Computed values

Ge2SSe, 2D sheet
functional: revTPSS
remark: doubtful
electron effective mass: 0.30 m_0

GaScO3 in C2/m
functional: GGA-PBE
electron effective mass: 0.45 m_0